1. hexagonal BaAl2Fe2O7 (space group P6_3/m), at 4.5 GPa: TASK maximum atom-resolved spin moment 4.260 Bohr magnetons
2. tetragonal TaW6Al (space group P4/mmm): EAM (force field) bulk elastic modulus 233 GPa
3. tetragonal Ta4V (space group I4/m): PET-OMat-S (machine-learned potential) elastic tensor component C44 29.99 GPa, Poisson's ratio from the Hill-averaged bulk and shear moduli 0.415, speed of sound (longitudinal, polycrystalline) 3.922 km/s, vt (polycrystal) 1.492 km/s, Debye temperature from elastic constants 194.5 K
4. Ca4Ni4Si3Ge (space group R3), +4.5% biaxial strain in the (0001) plane: HISS calculated bandgap 0.00 eV